* splitting of Si(CH<sub>3</sub>)(OH)<sub>2</sub>–OSiH<sub>3</sub> (a cluster mimicking low-k organosilica) at the Si–O bond by HF<sub>2</sub>⁻ under aqueous conditions, explicit solvation by 3 further H2O, 1 mol dm⁻³ etchant, by an associative mechanism: B3LYP-D4/C-PCM (remark: this method missed its lab check) Gibbs energy rise at 25 °C (between the two points that set ωB97M-V's barrier) 66.4 kJ/mol
* product complex of the vapor-phase ligand redistribution WF<sub>6</sub> + Al(C<sub>2</sub>H<sub>5</sub>)<sub>3</sub> → W(C<sub>2</sub>H<sub>5</sub>)F<sub>5</sub> + Al(C<sub>2</sub>H<sub>5</sub>)<sub>2</sub>F, singlet state: ωB97X-D3(BJ) Al-F distance (bond that the reaction forms) 1.82 Å, Al-F Mayer bond order (bond that the reaction forms) 0.57
* NF3 adsorbed on bare Co(0001), coverage 1.19 per nm², reacted: split into N (on Co) and 3 × F (on Co), 3 F-N bonds opened: r²SCAN+rVV10 (remark: this method missed its lab check; other products may be lower) reactive adsorption energy from the gas (negative if exothermic) -9.04 eV
* zinc-blende CdS in F-43m, O on S's site, in the growth that favours it most, with chemical potentials relative to the elements of -1.89 eV for O and -0.99 eV for S: r²SCAN with HSE06 band edges (remark: the defect may not keep this charge in a larger cell; not checked against measurements) formation energy with Fermi level at valence band top (charge -1) 3.40 eV
* MoSe<sub>2</sub> (monolayer), recoil ejection of Se from the surface, outermost Se atom with 3 Se-Mo bonds to the surface, recoil along the outward surface normal, 1.51 nm² cell, 0 K: r²SCAN molecular dynamics (remark: not checked against measurements; from the kinematics of one elastic head-on hit from behind, so not a sputtering threshold) minimum He ion energy to give the threshold recoil 33.0 eV, minimum Ne ion energy to give the threshold recoil 9.35 eV, minimum Ar ion energy to give the threshold recoil 6.79 eV, minimum Kr ion energy to give the threshold recoil 6.07 eV, minimum Xe ion energy to give the threshold recoil 6.46 eV, minimum electron energy to give the threshold recoil 185 keV
* gaseous ReI4, name: rhenium tetraiodide: r²SCAN-D4//ωB97X-D3(BJ) (remark: not checked against measurements; probably a little low, as the bonds to iodine come out too short) vertical electron affinity 2.50 eV, anion vertical detachment energy 3.64 eV
* the gas-phase reaction Ru(C2H5)Cp(CO)2 + SiH(NH2)3 → RuH(C2H5)(CO)2 + Si(NH2)3(cyclo[CHCHCHCHCH]), second reactant: a molecular model of a hydride on nitride; surface modeled: silicon nitride: PW6B95-D3(BJ)//ωB97X-D3(BJ) (ωB97X-V for some structures) (remark: not checked against measurements) reaction enthalpy at 298 K 168.3 kJ/mol
* the gas-phase protolysis SiH3N(CH3)2 + HCOOH → SiH2(N(CH3)2)(OCHO) + H2: PW6B95-D3(BJ)//ωB97X-D3(BJ) reaction enthalpy at 298 K -100.3 kJ/mol